Computed values

DFT-PBEsol predicts that Co6SiSb (space group P4/mmm, #123) has a formation energy per atom of -0.14 eV atom⁻¹. vdW-DF gives NbSnS2Se2 (space group P-3m1, #164) (remark: doubtful: it includes the strain energy of another functional's geometry) a formation energy per atom of -0.63 eV atom⁻¹. TM gives YPdGa (space group P-62m, #189) (remark: doubtful: it includes the strain energy of another functional's geometry) a formation energy per atom of -0.87 eV atom⁻¹. BEEF-vdW predicts that Ba4PtPd (space group C2/m, #12) has a formation energy per atom of -0.60 eV atom⁻¹.